Formula  System  Functional  Remark  Result
S at the coincidence boundary between Ru (0001) and WC-prototype TaN (0001) terminated by N  one solute atom per 1.01 nm², matched at 16:13 surface cells, rotated by 13.9°, TaN strained by 2.2% and 2.2%  RPBE  not checked against measurements; an idealized interface, with no sites tried inside the TaN  segregation energy at the most stable site, relative to a substitutional site in bulk Ru (negative = favorable segregation) -1.97 eV
Pd at the symmetric [1-100] tilt grain boundary with (11-21) boundary plane in hcp Ru  substituting for Ru 3.2 Å from the boundary plane, one solute atom per 0.84 nm²  r2SCAN  this method missed its lab check  dopant or impurity segregation energy, bulk Ru substitutional site as zero (negative if trapped) -0.03 eV